Calculated properties

| compound | symmetry | system | method | remark | result |
|---|---|---|---|---|---|
| α-quartz O2Si | P3221, #154 | H at an interstitial site neighboring B at the Si position, most stable configuration of each charge state | HSE06 | the supercell may bias an open shell's anisotropy; not checked against measurements | formation energy shift per percent of tensile biaxial (001) strain, q = +1, at E_F = E_V 45 meV/%; dE_f/dε for uniaxial stress ∥ [100] (ε > 0 in tension, q = +1, E_F = E_VBM, min. over orientations) 15 meV/%; formation energy change per unit tensile strain under [100] uniaxial stress, highest value over orientations, q = +1, E_F at the valence band maximum 26 meV/% |
| TeZn | F-43m, #216 | shear displacement of 1/2[1-10] across the (111) slip plane, on the shuffle plane, 3% out-of-plane compression, constant-stress work term included | PBEsol on r2SCAN geometries | not checked against measurements | unstable SFE with both in-plane and out-of-plane relaxation 589 mJ/m² |
| substrate-free ZrO2 film with a thickness of 6 cation layers, cut parallel to the (001) plane of the polar Pca21 crystal | - | polar direction c, 27 Å² surface cell with 1 H⁺ attached to the negative face and 1 OH⁻ to the positive face | LDA on r2SCAN+rVV10 geometries | not checked against measurements; rough, as the bare film leaves this phase | reaction energy ΔE per +/− charge pair deposited on the surfaces of the adsorbate-free slab, with H2O as reactant (negative if downhill) -2.248 eV |
| amorphous form of In2O3 | - | In atom (bonded to 6 O at 2.14 to 2.30 Å), pristine, quenched model 2 | HSE06 on r2SCAN geometries | such values missed their lab check, which had only other elements; a learned potential made the glass | ¹¹⁵In quadrupolar coupling constant C_Q -151 MHz |